We ran DFT-r2SCAN on GaBF4 [Pnma] and found that its rms displacement along one axis at 298 K (Ga) is 0.223 Å, its rms displacement along one axis at 298 K (B) is 0.177 Å and its rms displacement along one axis at 298 K (F) is 0.233 Å.